Computed values

With r²SCAN+rVV10, we obtain for a (100)-oriented surface of CaPbO3 (Pnma) (8.9 Å thick film) an E_vac − E_CBM of 5.43 eV.